DFT results

Calculations on a struck Ga lattice atom in ordered In0.5Ga0.5As (CuAu-ordered zinc blende structure, bonded to 4 As, 144-atom cell at 0 K, kicked about 3° off [-1-1-1], 68° from pointing at a bonded neighbour, on a line that passes 2.2 Å from the In atom 3.5 Å ahead, one trajectory after a recoil of 7.57 eV) with HSE06 on r2SCAN geometries (remark: not checked against measurements) yield a max. PE over trajectory frames (perfect lattice taken as zero) of 6.78 eV.